| Compound | Symmetry | Case | Theory | Remark | Result |
|---|---|---|---|---|---|
| Si-H scission by NH2O⁻ (aq., SiH(GeH3)2-H cluster for SiGe) | - | 3 further explicit waters, etchant at 1 mol/L, associative path | PBE0-D3(BJ)/SMD//B3LYP-D4 | this method missed its lab check; the change with temperature is unreliable | decadic logarithm of the Eyring–Polanyi rate per bond in s⁻¹ at 80 °C with etchant at 1 mol dm⁻³ 0.5 |
| amorphous indium zinc oxide with an atomic In:Zn ratio of 5:1 | - | O atom (bonded to 3 In; 1.62 Å from the defect) at interstitial H (charge -1; as a hydroxyl; nearest metals Zn at 2.5 Å, In at 2.7 Å, In at 2.9 Å, In at 2.9 Å and In at 3.1 Å) | HSE06 on r2SCAN geometries | such values missed their lab check; a learned potential made the glass; it may ionize in a larger cell; metals trap two of the electrons, and in HSE06 such forms are almost never as stable as charge +1; includes a lasting rearrangement of the glass | ¹⁷O QCC (C_Q) 2.40 MHz |
| amorphous indium gallium oxide with an atomic In:Ga ratio of 1:5 | - | O atom (of a hydroxyl; neighbours Ga at 1.87 Å (which has 4 O), In at 2.19 Å (5 O); H at 0.999 Å; 1.0 Å from the defect) at interstitial H (charge +1; as a hydroxyl; nearest metals Ga at 2.4 Å, In at 2.6 Å, Ga at 2.7 Å, Ga at 2.9 Å and Ga at 3.0 Å) | LAK with a full core hole on r2SCAN geometries | such values missed their lab check; a learned potential made the glass | oxygen K-edge absorption threshold shift ΔE relative to the same atom in the absence of the defect 1.30 eV; E_centroid(with defect) − E_centroid(without defect) for the same atom's O K-edge absorption 0.81 eV |
| bare, unpassivated (-111) surface of the monoclinic polymorph of ZrO2 | - | O atom (in C9H21O3Ti; bonded to C and Ti) of reacted Ti(OiPr)4 (split into C9H21O3Ti (on O and Zr) and C3H7O (on Zr)), coverage 0.56 per nm² | r2SCAN+rVV10 | other products may be lower | oxygen–carbon bond length 1.42 Å; oxygen–titanium bond length 1.79 Å; vertical distance above the highest heavy atom of the adsorbate-free surface 2.6 Å |
| a free-standing (010) film of 6 cation layers cut from polar orthorhombic (Pca21) Hf0.5Zr0.5O2 | - | polar axis c, Hf and Zr in alternate planes, with 1 × (O added as a peroxide) on each face per 27 Å² cell | HSE06 on r2SCAN+rVV10 geometries | not checked against measurements; the bare film is only metastable | peroxide formation energy per added O, referenced to the clean slab and O2 (negative = exothermic) 0.240 eV; IE shift vs. bare film (from bulk Ev, avg. of both faces) 0.01 eV |
| amorphous indium gallium zinc oxide with an atomic ratio of In:Ga:Zn = 4:1:1 | - | In atom (bonded to 6 O at 2.07 to 2.36 Å), defect-free, quenched sample 6 | LAK on r2SCAN geometries | such values missed their lab check, which had only other elements; a learned potential made the glass; the sign means little, as η is near 1 | ¹¹⁵In C_Q -142 MHz |
| amorphous indium gallium zinc oxide with an atomic ratio of In:Ga:Zn = 5:1:3 | - | In atom (neighbours O at 2.06, 2.06, 2.06, 2.09 and 2.25 Å; nearest metal Ga at 3.05 Å), defect-free, quenched sample 6 | LAK ΔSCF on r2SCAN geometries | not checked against measurements; a learned potential made the glass | In 3d core-level binding energy shift relative to the In average in the defect-free film -0.13 eV |
| GaSe-type In2SeTe bilayer (upper layer Se-In-In-Te, lower layer Te-In-In-Se, from the bottom) sliding from AbbA BccB to AbbA CaaC stacking | - | sites lettered from the bottom, anions in capitals | r2SCAN+rVV10 | this method missed its lab check | FK-model width of a shear domain boundary 3.24 nm |
| decomposition of adsorbed CH3N(CH3)CH2CH2NCH2 to adsorbed CH3N(CH3)CH2CH2N and adsorbed CH2 on Co/Si-terminated CoSi2(110) | - | - | rev-vdW-DF2 | - | length of the breaking C-N bond in the transition state 2.07 Å; absolute value of the transition-state imaginary frequency, frozen slab 329 cm^-1; net charge on the adsorbate at the saddle point (Bader partitioning) -1.46 e; zero-point energy correction to the forward activation energy -0.09 eV |
| (110) surface of silicon with every outermost atom terminated by a single hydrogen atom | - | etch step (*Si)(*SiH)2Si• + ClF3(g) → (*Si)(*SiH)2SiF + ClF2(g) (the dangling bond taking F from ClF3), 1.25 nm² cell | HSE06-D3(BJ)//r2SCAN+rVV10 | this method missed its lab check on barriers; a structure isn't fully relaxed; no saddle was found; other bonds change too; semilocal DFT tends to lower or remove radicals' barriers | overall activation barrier including desorption (largest uphill energy difference from any state to a later one) 2.67 eV |
| AlN | - | vacancy-Y pair (V_N–Y_Al), charge 0, spin 1/2, about Cs symmetry, nucleus: Al with 4 N at 1.88 to 1.93 Å, 4.78 Å from the atom with the most spin | r2SCAN on HSE06 geometries | the isotropic part lacks core polarization | isotropic component of the aluminum-27 hyperfine interaction 10.5 MHz; ²⁷Al anisotropic hyperfine constant b (A∥ = a + 2b) 1.11 MHz |
| the reaction Si3H8* → SiH3SiH2* + SiH3* on Ni/Si-terminated NiSi(111) precovered with 0.6 iPr-dad per nm² | - | 1.54 nm² cell, iPr-dad: 1,4-diisopropyl-1,4-diazabutadiene | harmonic transition-state theory on r2SCAN+rVV10//rev-vdW-DF2 | the same calculation in rev-vdW-DF2 missed its lab check on clean surfaces' barriers; a lower path, on which other bonds change too, may exist | log10 of the reverse reaction rate per site in s⁻¹ at unit coverages and 300 °C -5.5; common logarithm of the reaction probability per surface collision from the gas phase at 300 °C, layer blocking not included -2.5 |
| the reaction Ti(N(CH3)2)3(Cp)* + H* → Ti(N(CH3)2)3* + CpH* on Si-terminated TiSi(210) (axes b < c < a) | - | - | rev-vdW-DF2 | this method missed its lab check; the path may rise further; a lower path, on which other bonds change too, may exist; an H atom lies under the surface at this top, so a lower path may exist; only an estimate, as no saddle converged | activation barrier from reactants adsorbed at infinite separation 0.89 eV |
| CH3CH2I on Me-amd-precovered Ir(111) (2.5 Me-amd/nm²) | - | 1.61 nm² cell, Me-amd: N,N'-dimethylacetamidinate | r2SCAN+rVV10//rev-vdW-DF2 | the same calculation in rev-vdW-DF2 missed its lab check on clean surfaces | adsorbate binding energy (negative = attractive) -0.91 eV |
| beta-Ga2O3 | C2/m | In on Ga's site next to S on O's site, charge +1, spin 1/2, on the O site with 3 Ga at a mean 1.91 Å and the Ga site with 6 O at a mean 2.00 Å, about C1 symmetry | HSE | this charge is never the stable one | total net spin on gallium atoms 0.00 electrons; total net spin on indium atoms 0.04 electrons; total net spin on oxygen atoms 0.49 electrons; total net spin on sulfur atoms 0.47 electrons |
| the reaction Ru(cymene)(chd)* → Ru(chd)* + cymene* on Ru(10-11) | - | chd: 1,3-cyclohexadiene, cymene: p-cymene | harmonic transition-state theory on optB88-vdW//rev-vdW-DF2 | the same calculation in rev-vdW-DF2 missed its lab check on barriers; the program warned about an electronic state; the path may rise further; only an estimate, as no saddle converged | log10 k_fwd (s⁻¹) at 200 °C -0.3; log10 k_fwd (s⁻¹) at 300 °C 2.0; log10 k_fwd (s⁻¹) at 400 °C 3.6; log₁₀ of the surface reaction probability per collision from the gas phase at 300 °C -0.1 |